Calculated properties

BaAu10Sb in Pmmm was studied in r2SCAN meta-GGA, where its orbital-resolved DOS at EF for Ba 5d (eV⁻¹ per Ba atom) equals 0.33, its orbital-resolved DOS at EF for Au 5d (eV⁻¹ per Au atom) equals 0.084, its orbital-resolved DOS at EF for Sb 5s (eV⁻¹ per Sb atom) equals 0.020 and its orbital-resolved DOS at EF for Sb 5p (eV⁻¹ per Sb atom) equals 1.38.

monoclinic Cr2 O10 P3 in P2_1/m was studied in r2SCAN+U, where its orbital-resolved DOS at EF for Cr 3d (eV⁻¹ per Cr atom) equals 0.97, its orbital-resolved DOS at EF for P 3p (eV⁻¹ per P atom) equals 0.014 and its orbital-resolved DOS at EF for O 2p (eV⁻¹ per O atom) equals 0.045.